ordered Ca2MgSb0.5As0.5Bi (Cm) was studied in PBEsol (remark: doubtful: the gap is so narrow that the bands may be inverted), where its mean electron mass equals 0.29 electron masses. SrGeS2 (R-3m) was studied in GLLB-SC, where its mean electron mass equals 0.34 electron masses. ordered Na0.5Li0.5AlTe2 (I-4) was studied in r²SCAN+D3(BJ), where its mean electron mass equals 0.48 electron masses. Within TASK, BaSrTiSe4 (P21/m) is found to have a mean electron mass of 1.86 electron masses. Within LDA, Ir4As4TeSe3 (R3) (remark: doubtful) is found to have a mean electron mass of 0.91 electron masses. ordered Cd0.25Mg0.75O (R-3m) was studied in PBEsol+U, where its mean electron mass equals 0.33 electron masses. Sr2CaSnTe4 (P2/m) was studied in WC (remark: doubtful), where its mean electron mass equals 0.38 electron masses. CsZn2GaSe4 (I222) was studied in HSE06, where its mean electron mass equals 0.27 electron masses. Within optB88-vdW, Cu3Y3SeS5 (P31m) (remark: doubtful) is found to have a mean electron mass of 0.82 electron masses. BaSrBiVO6 (R3) was studied in TASK (remark: doubtful), where its mean electron mass equals 3.59 electron masses. Within r2SCAN, ordered Ra2SrSe2.5S0.5 (C2/m) (remark: doubtful) is found to have a mean electron mass of 0.42 electron masses. Within HSE06, ordered CuIn0.5Al0.5S2 (I-42m) is found to have a mean electron mass of 0.22 electron masses. Within r²SCAN+D4, CdPO2Cl (P21/m) is found to have a mean electron mass of 1.11 electron masses. Within r2SCAN, Sr2Hf3S8 (C2/m) (remark: doubtful) is found to have a mean electron mass of 0.70 electron masses. Zn4VPN6 (Cm) was studied in r2SCAN, where its mean electron mass equals 1.13 electron masses. Within AM05, Li2ScGaSe4 (I-4) is found to have a mean electron mass of 0.73 electron masses. Within mTASK, LiZrIrSi (F-43m) is found to have a mean electron mass of 0.41 electron masses. ordered Ga0.75Al0.25As0.5Sb0.5 (P3m1) was studied in AK13 (remark: doubtful: the gap is so narrow that the bands may be inverted), where its mean electron mass equals 0.07 electron masses. Within PBEsol, Na3Ir3SeS5 (Cm) (remark: doubtful) is found to have a mean electron mass of 0.34 electron masses. Within r2SCAN, SrMg2AsP (P-3m1) (2/2 superlattice) is found to have a mean electron mass of 0.41 electron masses. SiGeS4 (P21) was studied in r²SCAN+D3(BJ), where its mean electron mass equals 0.97 electron masses. Within HLE16, RbLi2InCl6 (R-3) is found to have a mean electron mass of 2.27 electron masses. NaHSe (sodium hydrogen selenide) (C2) was studied in EV93, where its mean electron mass equals 0.45 electron masses. CsAuClF2 (C2/m) was studied in MGGAC (remark: doubtful), where its mean electron mass equals 6.90 electron masses.